Computed values

adsorbate-free Pt(111), one impact of a neutral 6.8 eV Xe atom, impact at 30° to the surface normal on a slab at 0 K, incoming line at perpendicular distances of 1.76 and 1.02 Å from two uppermost Pt atoms, depth positive below the highest host atom and negative above | r²SCAN molecular dynamics (remark: one trajectory, not a mean) | kinetic energy of the slab (at 1.3 fs): 0.00 eV | kinetic energy of the slab (at 24 fs): 0.00 eV | kinetic energy of the slab (at 44.4 fs): 0.00 eV | kinetic energy of the slab (at 64.9 fs): 0.00 eV | kinetic energy of the slab (at 86.5 fs): 0.09 eV | kinetic energy of the slab (at 96.5 fs): 0.40 eV